Simulation summary

PBEsol ΔSCF on r2SCAN+rVV10 geometries gives an N atom (in C8H19HfN2; bonded to 2 C and Hf; accepting an H bond from O) of the adsorbed product of the step O-Hf(NEt2)3* → O-Hf(NEt2)(NEtCHMe)* + HNEt2 (earlier: Hf(NEt2)4 binds at O-H and loses NEt2 as HNEt2) on α-cristobalite SiO2(101) with 4.9 single silanols per nm² (coverage 0.61 per nm²) (remark: its lab check passed, but had no case like this; the product may have lower forms) a N 1s binding energy (referenced to the vacuum level of the adsorbate-free surface, calibrated to one measured line) of 403.13 eV.